First-principles data

compound & method & remark & result \\
\hline
amorphous (HfO2)0.649(Y2O3)0.135(Al2O3)0.115(La2O3)0.101 & r2SCAN+rVV10 & a learned potential made the glass; this method failed its lab check; its conductivities tend to be low & harmonic (Allen-Feldman) thermal conductivity at 600 K 0.950 W/m-K \\
amorphous Al75Sr15La10 oxynitride with 36% N & r2SCAN+rVV10 & a learned potential made the glass & harmonic lattice specific heat CV at 500 K 0.715 J/g·K; harmonic lattice specific heat CV at 600 K 0.748 J/g·K \\
amorphous (Al2O3)0.258(SiO2)0.327(MgO)0.239(SrO)0.176 & r2SCAN+rVV10 & a learned potential made the glass & harmonic lattice specific heat CV at 100 K 0.252 J/g·K; harmonic lattice specific heat CV at 150 K 0.397 J/g·K; harmonic lattice specific heat CV at 200 K 0.518 J/g·K; harmonic lattice specific heat CV at 250 K 0.616 J/g·K; harmonic lattice specific heat CV at 300 K 0.693 J/g·K; harmonic lattice specific heat CV at 400 K 0.803 J/g·K \\
amorphous Si73Al27 oxynitride with 21% N & r2SCAN+rVV10 & a learned potential made the glass & minimum thermal conductivity at 300 K (Cahill-Pohl model) 1.3 W/m-K; Cahill–Pohl κ_min in the high-temperature limit 1.6 W/m-K; longitudinal sound velocity 7.26 km s⁻¹; transverse speed of sound 4.15 km s⁻¹ \\